First-principles data

Compound, System, Functional, Remark, Result
a free-standing (112) film of 8 cation layers cut from tetragonal (P42/nmc) HfO2, "indexed on a 3.6 × 3.6 × 5.2 Å cell, in-plane lattice relaxed, with areas as cut, bare", r²SCAN+rVV10, "not checked against measurements; the film left that phase as it relaxed, and what it became depends on the search", "mean cation Bader charge in cation layer 1 (counted from the surface, mean of both faces) 2.61 e; mean cation Bader charge in cation layer 2 (counted from the surface, mean of both faces) 2.64 e; mean cation Bader charge in cation layer 3 (counted from the surface, mean of both faces) 2.66 e; mean cation Bader charge in cation layer 4 (counted from the surface, mean of both faces) 2.65 e"
a free-standing (001) film of 6 cation layers cut from antipolar orthorhombic (Pbca) Hf0.5Zr0.5O2, "indexed on a 10.0 × 5.2 × 5.1 Å cell, Hf and Zr in alternate planes, at -3% biaxial strain, bare", r²SCAN+rVV10, not checked against measurements, "mean cation Bader charge in cation layer 1 (counted from the surface, mean of both faces) 2.58 e; mean cation Bader charge in cation layer 2 (counted from the surface, mean of both faces) 2.66 e; mean cation Bader charge in cation layer 3 (counted from the surface, mean of both faces) 2.66 e"
a free-standing (111) film of 5 cation layers cut from polar orthorhombic (Pca21) ZrO2, "polar axis c, bare", r²SCAN+rVV10, not checked against measurements, mean cation Bader charge in cation layer 1 (counted from the polarization's positive face) 2.64 e; mean cation Bader charge in cation layer 2 (counted from the polarization's positive face) 2.68 e; mean cation Bader charge in cation layer 3 (counted from the polarization's positive face) 2.68 e; mean cation Bader charge in cation layer 4 (counted from the polarization's positive face) 2.69 e; mean cation Bader charge in cation layer 5 (counted from the polarization's positive face) 2.65 e